Calculated properties

Formula; Symmetry; Functional; Result
tetragonal La4Sn2C; I4/mmm; DFT-r2SCAN; "reflectivity at 450 nm 40 %; reflectivity at 550 nm 42 %; reflectivity at 633 nm 42 %; reflectivity at 650 nm 42 %"
hexagonal MoNi5; P-62m; DFT-r2SCAN; "resistivity × MFP, worst axis 11.0 ×10⁻¹⁶ Ω m²; transport spin polarization P_t -1 %"
rhombohedral Sr7Zr(BO3)6; R-3; DFT-r2SCAN; "electric field gradient (EFG) V_zz at zirconium nuclei 4.39 ×10²¹ V/m²; asymmetry parameter of the electric field gradient at Zr 0.00; Zr NQCC (absolute value) 18.7 MHz; highest zero-field quadrupole resonance frequency of the Zr nuclei 5.61 MHz; electric field gradient (EFG) V_zz at boron nuclei 2.65 ×10²¹ V/m²; asymmetry parameter of the electric field gradient at B 0.39"
monoclinic Na2PbVCl8; P2/m; DFT-HSE06; calculated VBM–CBM gap 0.73 eV
tetragonal Y2HfPd9; P4/mmm; DFT-r2SCAN; cell volume per atom 16.7 Å^3/atom
monoclinic Ca3TaNb2N6; C2/m; DFT-r2SCAN; "imaginary part of the interband dielectric function at 0.5 eV 4.3; imaginary part of the interband dielectric function at 0.75 eV 2.5; imaginary part of the interband dielectric function at 1 eV 2.8; imaginary part of the interband dielectric function at 1.25 eV 2.5; imaginary part of the interband dielectric function at 1.5 eV 2.2; imaginary part of the interband dielectric function at 2 eV 1.7"
EuGdH4; P4/mmm; DFT-r2SCAN; "average atomic basin volume of europium from Bader analysis 20.3 Å3; average atomic basin volume of gadolinium from Bader analysis 18.8 Å3; average atomic basin volume of hydrogen from Bader analysis 10.3 Å3"
trigonal Cs3HgZn2F9; P-3m1; DFT-r2SCAN; cell volume per atom 16.2 Å^3/atom
orthorhombic CrGa2Sb2; Ibam; DFT-r2SCAN; "per-atom electron population of the occupied Cr(3d) states 5.2; E_F-referenced center of mass of the occupied Cr 3d partial DOS -1.99 eV; per-atom electron population of the occupied Ga(4s) states 1.3; E_F-referenced center of mass of the occupied Ga 4s partial DOS -6.31 eV; per-atom electron population of the occupied Ga(4p) states 2.0; per-atom electron population of the occupied Sb(5s) states 1.5"
K3BeF5; I4/mcm; DFT-r2SCAN; "Be–F nearest-neighbor distance 1.55 angstrom; K–F nearest-neighbor distance 2.60 angstrom"
MnFe3Co8Ga4; R-3m; DFT-r2SCAN; "average QTAIM charge of Mn 0.53 e; average QTAIM charge of Fe 0.35 e; average QTAIM charge of Co -0.31 e; average QTAIM charge of Ga 0.22 e"
orthorhombic LaYAlSi; Amm2; DFT-r2SCAN; "per-atom electron population of the occupied La(5d) states 2.3; E_F-referenced center of mass of the occupied La 5d partial DOS -1.66 eV; per-atom electron population of the occupied La(4f) states 0.1; E_F-referenced center of mass of the occupied La 4f partial DOS -1.40 eV; per-atom electron population of the occupied Y(4d) states 1.9; E_F-referenced center of mass of the occupied Y 4d partial DOS -1.75 eV"
Li4Ba3Bi4; Immm; r2SCAN+rVV10; "plasma frequency ω_p 1.34 eV; rms Fermi velocity ⟨v_F²⟩^(1/2) 3.80 ×10⁵ m/s; ρ_0 × λ 113 ×10⁻¹⁶ Ω m²; minimum plasma frequency 0.56 eV; plasma frequency along the direction where it is highest 1.92 eV; ρ_0λ along the best axis 61.2 ×10⁻¹⁶ Ω m²"
monoclinic KMgInP2; C2/m; r2SCAN+rVV10; formation energy per atom -0.59 eV atom⁻¹
trigonal CaInMoF6; P-31c; r2SCAN+U; "second-order elastic constant C11 64.3 GPa; second-order elastic constant C12 42.3 GPa; second-order elastic constant C13 23.5 GPa; second-order elastic constant C33 21.9 GPa; second-order elastic constant C44 10.0 GPa; second-order elastic constant C15 3.1 GPa"
orthorhombic Cs4P3; Cmcm; r2SCAN+rVV10; "electron effective mass along [001] 3.7 m_e; effective electron mass in the a direction 4.4 m_e"